{"formula": "molybdenum monophosphide", "sg": "P6̄m2", "case": "boron trapped by the molybdenum vacancy", "xc": "r2SCAN meta-GGA", "remark": "not checked against measurements", "log10 of the vacancies per host atom needed to trap half of the B (100 °C)": -12.2, "log10 of the vacancies per host atom needed to trap half of the B (400 °C)": -7.2, "log10 of the vacancies per host atom needed to trap half of the B (800 °C)": -4.9}
{"formula": "WC", "sg": "P-6m2", "case": "B trapped at a vacancy of C", "xc": "RPBE on rescaled r2SCAN geometries", "remark": "not checked against measurements", "log10 of the vacancies per host atom needed to trap half of the B (100 °C)": -34.8, "log10 of the vacancies per host atom needed to trap half of the B (400 °C)": -19.5, "log10 of the vacancies per host atom needed to trap half of the B (800 °C)": -12.3}
{"formula": "dititanium nitride", "sg": "P4₂/mnm", "case": "boron trapped by the nitrogen vacancy", "xc": "RPBE on rescaled r2SCAN geometries", "remark": "not checked against measurements", "log10 of the vacancies per host atom needed to trap half of the B (100 °C)": -25.0, "log10 of the vacancies per host atom needed to trap half of the B (400 °C)": -13.6, "log10 of the vacancies per host atom needed to trap half of the B (800 °C)": -8.3}
{"formula": "niobium nitride Nb₄N₃", "sg": "I4/mmm", "case": "boron trapped by the niobium vacancy, lowest-energy Nb site", "xc": "r2SCAN meta-GGA", "remark": "not checked against measurements; a site further from the vacancy may bind it more", "log10 of the vacancies per host atom needed to trap half of the B (100 °C)": -2.3, "log10 of the vacancies per host atom needed to trap half of the B (400 °C)": -1.7, "log10 of the vacancies per host atom needed to trap half of the B (800 °C)": -1.4}